DFT results

compound	space group	case	theory	remark	result	measured
tetragonal V2Co4PtGeSi4	I4mm	-	MACE-MPA-0 (machine-learned potential)	-	lowest zone-center optical phonon frequency (negative if imaginary) 77.93 cm^-1	-
MgGa2Se2S2	C2	-	MACE-MPA-0+D3(BJ) (machine-learned potential)	-	lowest zone-center optical phonon frequency (negative if imaginary) 85.81 cm^-1	-
tetragonal RbLiSe	P4/nmm	+2.4% uniaxial strain along [100]	PET-OMat-S+D3(BJ) (machine-learned potential)	-	lowest zone-center optical phonon frequency (negative if imaginary) 69.98 cm^-1	-
hexagonal Rb2NaP	P63/mmc	-	BLYP+D3(BJ)	-	lowest zone-center optical phonon frequency (negative if imaginary) 54.61 cm^-1	-
tetragonal LaMnPdSb2	P4/nmm	-	SevenNet-0 (machine-learned potential)	-	lowest zone-center optical phonon frequency (negative if imaginary) -29.47 cm^-1	-
Mn5In2Al	I4/mmm	-	r²SCAN	doubtful: it relaxed to a cell whose proportions differ from the given one's by over 8%	lowest zone-center optical phonon frequency (negative if imaginary) 95.42 cm^-1	-
tetragonal Co4IrAl5	P4/mmm	-	MACE-MPA-0 (machine-learned potential)	-	lowest zone-center optical phonon frequency (negative if imaginary) 80.32 cm^-1	-
triclinic C10H14O4Pt	P-1	at 4 GPa	r²SCAN+D3(BJ)	-	lowest zone-center optical phonon frequency (negative if imaginary) 58.15 cm^-1	-
antiperovskite Ba3SnO	-	+1.5% uniaxial strain along [001]	MACE-MPA-0 (machine-learned potential)	-	lowest zone-center optical phonon frequency (negative if imaginary) 41.96 cm^-1	-
hexagonal LuAu2	P6/mmm	+2.4% uniaxial strain along [0001]	vdW-DF-cx	-	lowest zone-center optical phonon frequency (negative if imaginary) 40.55 cm^-1	-
trigonal CaScMn2Ge2	P-3m1	-	MACE-MPA-0 (machine-learned potential)	-	lowest zone-center optical phonon frequency (negative if imaginary) 90.91 cm^-1	-
Mg2PbSnSe4	P2/m	-	PET-OMat-S (machine-learned potential)	-	lowest zone-center optical phonon frequency (negative if imaginary) 45.33 cm^-1	-
cubic BaSrScRuO6	F-43m	-	SevenNet-0 (machine-learned potential)	not the ground state	lowest zone-center optical phonon frequency (negative if imaginary) -60.88 cm^-1	-
YPO4	I41/amd	-	SevenNet-0 (machine-learned potential)	-	lowest zone-center optical phonon frequency (negative if imaginary) -605.3 cm^-1	-
tetragonal CuSnSb2	I-42d	-	PET-OMAD-S (machine-learned potential)	-	lowest zone-center optical phonon frequency (negative if imaginary) 34.58 cm^-1	-
monoclinic Mg2Cu2Si3	C2/m	-	PET-OMat-S (machine-learned potential)	-	lowest zone-center optical phonon frequency (negative if imaginary) 92.76 cm^-1	-
URu4B	P6/mmm	-	MACE-MPA-0 (machine-learned potential)	-	lowest zone-center optical phonon frequency (negative if imaginary) -101.7 cm^-1	-
RaMgBiH	P3m1	-	PET-MAD-S 1.6 (machine-learned potential)	-	lowest zone-center optical phonon frequency (negative if imaginary) 54.73 cm^-1	-
Rb3K2LiP2	R-3m	-	PET-OMat-S+D3(BJ) (machine-learned potential)	-	lowest zone-center optical phonon frequency (negative if imaginary) -29.96 cm^-1	-
tetragonal CsLi2Br3	P-4m2	-	GGA-PBEsol	-	lowest zone-center optical phonon frequency (negative if imaginary) 49.31 cm^-1; mean high-frequency relative permittivity 3.004; directionally averaged long-wavelength refractive index 1.733; birefringence (n_e − n_o) -0.003	-
orthorhombic Al2SnO5	Pnnm	-	SevenNet-0+D3(BJ) (machine-learned potential)	-	lowest zone-center optical phonon frequency (negative if imaginary) -118.9 cm^-1	-
cubic Ru3Ge	Pm-3m	-	rVV10	doubtful	lowest zone-center optical phonon frequency (negative if imaginary) 46.67 cm^-1	-
tetragonal ordered Ga0.8Al0.2As	I-4	+1.5% biaxial strain in the (001) plane	GGA-PBEsol	-	lowest zone-center optical phonon frequency (negative if imaginary) 85.74 cm^-1	-
tetragonal RhCo6Pt	P4/mmm	-	MACE-MPA-0 (machine-learned potential)	-	lowest zone-center optical phonon frequency (negative if imaginary) 99.75 cm^-1	-
rhombohedral TiTaCr2C4	R-3m	-	PET-OMat-S (machine-learned potential)	-	lowest zone-center optical phonon frequency (negative if imaginary) 81.18 cm^-1	-
rutile-type ZrO2	-	-	GGA-PBEsol	-	lowest zone-center optical phonon frequency (negative if imaginary) 114.6 cm^-1; mean high-frequency relative permittivity 5.149; directionally averaged long-wavelength refractive index 2.269; birefringence (n_e − n_o) 0.140	ZrO2 (baddeleyite, P21/c): size of the birefringence = 0.07 (single crystal, at 589 nm); ZrO2 (phase not stated): electronic permittivity = 4.8 (from refractive index squared), refractive index = 2.19 (average index)
MgMn2O8	P-3m1	-	PET-OMat-S+D3(BJ) (machine-learned potential)	-	lowest zone-center optical phonon frequency (negative if imaginary) -60.94 cm^-1	-
trigonal Co2Ni	P-3m1	-	MACE-MPA-0 (machine-learned potential)	-	lowest zone-center optical phonon frequency (negative if imaginary) 113.4 cm^-1	-
Ba2Ga7Sn	P-4m2	-	PET-OMat-S (machine-learned potential)	-	lowest zone-center optical phonon frequency (negative if imaginary) 48.19 cm^-1	-
tetragonal ordered CuIn0.5Ga0.5Te2	I-42m	-	PET-OMat-S (machine-learned potential)	-	lowest zone-center optical phonon frequency (negative if imaginary) 46.38 cm^-1	-
BaCuBiS3	P21/m	-	MACE-MPA-0 (machine-learned potential)	-	lowest zone-center optical phonon frequency (negative if imaginary) 41.56 cm^-1	-
tetragonal ordered InAs0.875Sb0.125	I-42m	-	MACE-MPA-0 (machine-learned potential)	-	lowest zone-center optical phonon frequency (negative if imaginary) 45.44 cm^-1	-